- rhombohedral Pd2Sn4Sb (R-3m), Pd-site Ag (Ag_Pd), site fraction 1/8: PBEsol electronic DOS in a window of about ±0.4 eV centered on the Fermi energy 0.470 states/eV per atom
- TaFe2Al (P4/mmm), Pb substituting for Al, 1 in 8: r2SCAN cell parameter a 4.142 angstrom, cell parameter along the c axis 3.015 angstrom, ⟨dNN⟩ (dopant site, 8-fold coordination) 2.622 angstrom, relative change in volume per atom 2.022 %
- monoclinic PdSiS3 (C2/m), Pd-site Bi (Bi_Pd), site fraction 1/6: PBEsol+DMFT largest local d moment surviving at long times in the paramagnet 0.400 Bohr magnetons, maximum equal-time d-shell moment 0.841 Bohr magnetons
- hexagonal YCuAl (P-62m), neutral vacancy on the Cu sublattice (V_Cu) (next to 6 Al and 3 Y), 27-atom cell, chemical potentials of the pure elements: r2SCAN defect formation enthalpy ΔHf 1.57 eV
- orthorhombic Ag2CdGeSe2Te2 (Fmm2), (110)-oriented surface, 9.2 Å thick layer: LDA (remark: doubtful: it includes the strain energy of another functional's geometry) surface energy σ 0.49 J/m2
- Ti8C4O3 (C2/m), Si substituting for C (site 3 of 3), 1 in 8: PBEsol substitutional energy 3.71 eV
- 6H-perovskite Ba3LaRu2O9, O-site N (N_O) (6-fold site), site fraction 1/18: PBEsol+DMFT largest local d moment surviving at long times in the paramagnet 1.995 Bohr magnetons, maximum equal-time d-shell moment 2.417 Bohr magnetons
- rock-salt AgBr (Fm-3m), (110) surface, 14.0 Å film: HSE06@PBE electron affinity 4.44 eV [experiment: AgBr (Fm-3m): electron affinity 3.5 eV (approximate value)]
- monoclinic K2WO3S (C2/m), neutral vacancy on the O sublattice (V_O) (2-fold site), 28-atom cell, chemical potentials of the pure elements: PBEsol defect formation enthalpy ΔHf 5.19 eV
- TaW2S4Se2, Ta-site Sb (Sb_Ta) in a sheet, site fraction 1/5: PBEsol (remark: doubtful) workfunction 5.19 eV
- Al6N5As (P31m): MGGAC theoretical band-gap energy 4.05 eV
- rhombohedral Zr2B (R3m): r2SCAN electronic DOS in a window of about ±0.4 eV centered on the Fermi energy 0.741 states/eV per atom